{"compound": "C4H12Ag2N4O8Pt", "space_group": "P21/c", "system": "at 0.5 GPa", "method": "HSE06+D3", "distance from hydrogen to the furthest atom in its first coordination sphere [Å]": 1.020, "volume change [%]": -2.981}
{"compound": "NbMo2Pt2Al6", "space_group": "No. 8", "method": "hybrid DFT (HSE06)", "remark": "doubtful: this method may have relaxed the cell to another structure than the given one", "ΔHf [eV per atom]": -0.44}
{"compound": "ZrVSb", "space_group": "No. 139", "method": "DFT-PBEsol", "elastic constant C33 [GPa]": 236.1, "elastic constant C44 [GPa]": 40.93, "polycrystalline Poisson's ratio ν (Hill average)": 0.337, "speed of sound (longitudinal, polycrystalline) [km s⁻¹]": 5.164, "aggregate shear-wave velocity VS [km s⁻¹]": 2.562, "Debye temperature from elastic wave velocities [K]": 321.0}
{"compound": "HfWCN", "space_group": "P3m1", "method": "WC", "electronic density of states near the Fermi level (within about 0.2 eV) [states/eV per atom]": 0.330}
{"compound": "CaZn", "space_group": "No. 221", "method": "vdW-DF-cx", "elastic constant C44 [GPa]": 36.24, "polycrystalline Poisson's ratio ν (Hill average)": 0.320, "speed of sound (longitudinal, polycrystalline) [km s⁻¹]": 4.481, "aggregate shear-wave velocity VS [km s⁻¹]": 2.305, "Debye temperature from elastic wave velocities [K]": 271.9}
{"compound": "CrO2Cl2", "space_group": "No. 4", "system": "external pressure of 0.5 GPa", "method": "LC-ωPBE", "calculated band gap [eV]": 8.98}
{"compound": "Li3NbS2Se2", "space_group": "No. 35", "system": "(100)-plane biaxial strain: +1.6%, cell clamped out of plane", "method": "r²SCANh", "calculated band gap [eV]": 3.44}
{"compound": "Ti3Si4C7", "space_group": "R3m", "system": "+1.6% biaxial strain in the (0001) plane", "method": "HLE16", "remark": "doubtful", "electron band mass [m_0]": 1.00}
{"compound": "gamma-TiAl", "space_group": "P4/mmm", "system": "-1% uniaxial strain along [001]", "method": "DFT (r2SCAN)", "unit cell dimension a [Å]": 2.820, "c-axis length [Å]": 4.021, "ρ [g/cm³]": 3.886, "⟨dNN⟩ [Å]": 2.820, "minimum distance from Al to its nearest neighbors [Å]": 2.820, "distance from aluminum to the furthest atom in its first coordination sphere [Å]": 2.832, "measured": "TiAl (tetragonal P4/mmm): a = 2.826, c = 4.074 Å (phase in multiphase Dy-doped Ti-Al alloy, XRD Rietveld refinement); unstrained TiAl (γ, L1_0, P4/mmm): density = 3.837 g/cm³"}
{"compound": "Zn2VSe4", "space_group": "No. 82", "system": "(001)-plane biaxial strain: +2.4%, cell clamped out of plane", "method": "PET-OMat-S (machine-learned potential)", "energy relative to the unstrained structure [meV atom⁻¹]": 5.818, "average in-plane stress (tensile positive) [GPa]": 1.473}
{"compound": "Y2Cu4Sb5", "space_group": "No. 139", "method": "DFT-PBEsol", "lowest zone-center optical phonon frequency (negative if imaginary) [cm⁻¹]": -41.25}
{"compound": "Rb2AgP", "space_group": "Cmcm", "method": "DFT-PBEsol", "ρ [g/cm³]": 4.255, "⟨dNN⟩ [Å]": 2.946, "unit cell dimension a [Å]": 10.25, "unit-cell edge length b [Å]": 7.796, "c-axis length [Å]": 6.053, "avg. NN distance at the Rb site (15 neighbors) [Å]": 3.755}
{"compound": "LiH2I", "space_group": "No. 11", "system": "-0.75% (001) biaxial strain", "method": "HSE06+BSE", "lowest direct exciton binding energy [eV]": 1.128, "lowest bright exciton energy [eV]": 4.663, "index of refraction at 589 nm (excitons included)": 2.006}
{"compound": "YFe2S6", "space_group": "No. 162", "method": "DFT (LDA)", "total magnetic moment per atom [μB per atom]": 0.00}
{"compound": "CuSO4", "space_group": "No. 15", "method": "DFT-PBEsol", "ΔHf [eV per atom]": -1.16, "measured": "CuSO4 (Pnma): formation enthalpy = -769.86 kJ/mol, or -1.3298 eV/atom (298 K)"}
{"compound": "Zr3NbSi2", "space_group": "No. 63", "method": "BEEF-vdW", "electronic density of states near the Fermi level (within about 0.4 eV) [states/eV per atom]": 0.510}